Simulation summary

Crystal	Symmetry	Case	Method	Remark	Smallest fluorine–fluorine separation at maximum stress between atoms that were neighbours at zero strain [Å]	d_max(F–F) at peak stress over the neighbour pairs of the undeformed lattice [Å]	Shortest interatomic distance d(Ba–F) at the highest stress for pairs that were neighbours before straining [Å]	Maximum Ba–F bond length at peak stress (bonds as defined in the unstrained crystal) [Å]
BaF2	No. 225	C1 (fluorite) structure, fully relaxed tensile deformation in the [100] direction	DFT-r2SCAN	past the first instability in r2SCAN	3	4.65	3.14	3.14